Calculated properties

| compound | case | method | Si-Cl Wiberg bond order (bond to the leaving group) | intrinsic atomic orbital charge on the central Si [e] | intrinsic atomic orbital charge on the leaving Cl [e] | Si-F Wiberg bond order (new bond) |
|---|---|---|---|---|---|---|
| intermediate in the aqueous cleavage of the Si-Cl bond of Si(SiH3)3-Cl (a cluster model of silicon after a halogen's etch) by HF | 6 further explicit waters, etchant at 1 mol/L, associative path; at this point: adduct | ωB97M-V/SMD//B3LYP-D4 | 0.31 | 0.43 | -0.67 | 0.41 |